Calculated properties

formula & case & method & remark & result \\
\hline
HCl adsorbed on chlorinated monoclinic HfO2(-111), with 2.3 terminal Cl and 6.9 bridging Cl per nm² & coverage 0.76 per nm², intact & HSE06-D3//r2SCAN+rVV10 & not checked against measurements & adsorption energy E_ads (negative = exothermic) -0.32 eV \\
Mo(NMe2)4 adsorbed on amorphous Si3N4 with 4.3 NH2 and 4.3 NH per nm² & coverage 0.86 per nm², intact & r2SCAN+rVV10 & not checked against measurements; partly dissociated, with a bond stretched by over 18%; one small patch, and a learned potential made the glass; the surface is metastable, as it has a lower form; a bond of the surface opens & adsorption energy E_ads (negative = exothermic) -1.30 eV \\
Hacac* on Cu(111) & Hacac: acetylacetone (enol) & rev-vdW-DF2 & this method missed its lab check & E_ads (negative if bound) -0.58 eV; formation energy relative to CH₄(g), H₂O(g) and H₂(g) 4.72 eV \\
C₂H₆ on defective single-layer MoS₂ (unsupported), with 1 in 16 S sites of the top S layer vacant & coverage 0.72 per nm², intact & rev-vdW-DF2//r2SCAN+rVV10 & not checked against measurements & adsorption energy E_ads (negative = exothermic) -0.24 eV \\
HfCl₄ on unpassivated In₀.₅Ga₀.₅As(110) & coverage 0.69 per nm², intact & RPA+rSE@PBEsol//r2SCAN+rVV10 & not checked against measurements; the alloy is an ordered stand-in & adsorption energy E_ads (negative = exothermic) -1.36 eV \\
WF₆ on Mo(110) precovered with 0.5 ML O in threefold hollow sites, (2×1) cell & coverage 0.89 per nm², intact & rev-vdW-DF2 & not checked against measurements & adsorption energy E_ads (negative = exothermic) -0.42 eV \\
clean NiSi(010) with adsorbed CO₂, face indexed in Pnma with b the shortest axis & coverage 0.89 per nm², intact & vdW-DF2 & not checked against measurements; the thin slab distorts; the surface is metastable, as it has a lower form & adsorption energy E_ads (negative = exothermic) -0.72 eV \\
COS on unpassivated TiN(100) & coverage 0.86 per nm², intact & r2SCAN+rVV10 & this method missed its lab check & adsorption energy E_ads (negative = exothermic) -1.52 eV \\
SiO adsorbate on Ru(101̄5) & - & rev-vdW-DF2 & this method missed its lab check & E_ads (negative if bound) -4.18 eV; formation energy relative to H₂O(g), SiH₄(g) and H₂(g) -2.87 eV \\
SiH₄/(2×2)-O/Pt(111) with a quarter monolayer of fcc-site O & coverage 0.94 per nm², intact & r2SCAN+rVV10 & not checked against measurements; at best metastable, as a reacted form is lower in r2SCAN+rVV10 & adsorption energy E_ads (negative = exothermic) -0.32 eV \\
N₂O adsorbate on the (101) surface of α-cristobalite SiO₂ with a single silanol coverage of 4.9 per nm² & coverage 0.61 per nm², intact & r2SCAN+rVV10 & this method missed its lab check & adsorption energy E_ads (negative = exothermic) -0.28 eV \\
clean p(2×2) Si(100) with tilted (buckled) surface dimers and adsorbed BCl₃ & coverage 0.85 per nm², intact & HSE06-D3//r2SCAN+rVV10 & the same calculation in r2SCAN+rVV10 missed its lab check; at best metastable, as a reacted form is lower in r2SCAN+rVV10 & adsorption energy E_ads (negative = exothermic) -1.25 eV \\